According to r2SCAN meta-GGA, CdHg2Te3 (110) in #22 (6.0 Å film) has a surface energy of -0.2 J/m². At the DFT (PBEsol) level, the (10-10) surface of Be2Re in P63/mmc (7.5 Å film) shows a work function of 4.7 eV.